Simulation summary

According to HSE06 (relaxed in HSE06), interstitial O in amorphous InGaZnO4 of low density (5.53 g/cm³) (at a site where it rests at charge 0 as a peroxide ion, with O bonded to Ga at 1.99 Å, Zn at 2.10 Å, Zn at 2.43 Å, and O bonded to Zn at 1.98 Å, Zn at 2.01 Å) (remark: a learned potential made the glass; not checked against measurements, and a related check on crystals missed; one site in one model) has an effective electron correlation energy (U) of -0.78 eV.